DFT results

compound & space group & system & theory & remark & result \\
\hline
MnAg3Se4 & I-42m & (100) surface, 8.8 Å film & AM05 & - & density of states within about 0.2 eV of the Fermi level 0.384 states/eV per atom; spin polarisation near the Fermi level 61.26 %; largest spin moment on one atom 3.443 μB \\
TiCoPtGa(100) surface & I$\bar{4}$m2 & 3.9 Å film & LDA & - & density of states within about 0.2 eV of the Fermi level 0.491 states/eV per atom \\
Mg$_{3}$YCu$_{3}$ & - & (0001) slab, about 9 Å thick (on the ordered crystal's own axes), with Zn for the outermost Mg & PBEsol & - & density of states within about 0.2 eV of the Fermi level 0.442 states/eV per atom \\
Y$_{3}$Si & - & (010) slab, about 14 Å thick & BEEF-vdW & - & density of states within about 0.2 eV of the Fermi level 1.207 states/eV per atom \\
La2RhSe & R-3m & (11-20) surface, 6.2 Å film & HSEsol+SOC & - & density of states within about 0.2 eV of the Fermi level 0.453 states/eV per atom \\
Ti2AgAl3 & Cmmm & (010) surface, 6.2 Å film & HSE06 & - & density of states within about 0.2 eV of the Fermi level 0.637 states/eV per atom \\
TaSn$_{3}$S$_{4}$Se$_{4}$ & Pm & freestanding sheet, 3 layers & LDA & doubtful & density of states within about 0.2 eV of the Fermi level 0.231 states/eV per atom \\
bct tin(101) surface & I4/mmm & 15.4 Å film & LDA & - & density of states within about 0.2 eV of the Fermi level 0.616 states/eV per atom \\
MgVN$_{2}$ & R$\bar{3}$m & - & r2SCAN & - & density of states within about 0.2 eV of the Fermi level 0.217 states/eV per atom; mean Fermi velocity 2.112 10⁵ m/s; spin polarisation near the Fermi level 70.94 %; largest spin moment on one atom 0.894 μB \\
CaSc4Zn5 & P4/mmm & (110) surface, 4.7 Å film & r2SCAN & - & density of states within about 0.2 eV of the Fermi level 1.259 states/eV per atom \\
Hf3Zr2C2N3 & I4mm & (110) surface, 9.1 Å film & r2SCAN+SOC & - & density of states within about 0.2 eV of the Fermi level 0.191 states/eV per atom \\
CoGa$_{2}$Al$_{6}$(10$\bar{1}$0) surface & P$\bar{6}$2m & 17.8 Å film & PBEsol & - & density of states within about 0.2 eV of the Fermi level 0.339 states/eV per atom \\